Simulation summary

formula & method & remark & E^f[D^0] with F$_{2}$ gas and solid Se as reservoirs [eV] \\
\hline
F_Se in free-standing monolayer 2H-WSe$_{2}$ under 4% biaxial tensile strain & rev-vdW-DF2 & not checked against measurements & -0.20 \\